{"compound": "ScPt2Si2", "space_group": "C2/m", "method": "PBEsol", "room-temperature resistivity [micro-ohm cm]": 17.8}